Calculated properties

TaO(C6H5O3)(OH)3⁻ (aq) (distorted octahedral, singlet, ligand bound by 1 carbonyl O and 1 phenolic O; ligand, in any protonation state: maltolate) was studied in B3LYP-D4/C-PCM with no outer waters, where its Ta–phenolic O bond length equals 2.104 Å, its bond length from Ta to the ligand's carbonyl O equals 2.358 Å, its d(Ta–O_oxo) equals 1.788 Å, its min. bond length (Ta-OH) equals 2.002 Å and its maximum Ta–O bond length to a hydroxide ligand equals 2.010 Å.